According to PBEsol, a neutral Sc vacancy (8-fold site) in Sc3Cu2Al (space group P4/mmm) (24-atom cell, from the pure elements) has a defect formation energy of 2.23 eV.
According to r2SCAN, the intermetallic RbNa₂Bi (100) surface (space group Pmmn, no. 59) (slab thickness = 10.9 Å) has an electron affinity of 2.81 eV.